Calculated properties

boron nitride (BN) in F-43m, C_N, charge 0, spin 1/2, about C3v symmetry, nucleus: B with 1 C at 1.56 Å and 3 N at 1.56 to 1.59 Å, 1.56 Å from the atom with the most spin, mean of 3 alike; r2SCAN on HSE06 geometries; ¹¹B quadrupolar coupling constant CQ: -1.46 MHz; net unpaired spin inside the atomic Voronoi polyhedron: 0.005 electrons
α-quartz silicon(IV) oxide in P3221, B_Si-As_Si associate, charge -1, spin 1/2, about C1 symmetry, nucleus: B with 4 O at 1.45 to 1.49 Å, part of the defect, 2.9 Å from the atom with the most spin; r2SCAN on HSE06 geometries (remark: this charge is never the stable one); ¹¹B quadrupolar coupling constant CQ: -0.31 MHz; net unpaired spin inside the atomic Voronoi polyhedron: -0.003 electrons